Compound & Space group & Functional & Bulk modulus [GPa] \\
\hline
MoCu3RuNi3 & Aem2 & SevenNet-0 (machine-learned potential) & 199 \\